PET-OMat-S (machine-learned potential) run on cubic Pd3Sb (#221) finished: longitudinal sound velocity vl (polycrystalline) = 4.134 km/s, aggregate shear-wave velocity VS = 1.759 km/s, Debye temperature ΘD from the average sound velocity = 231.8 K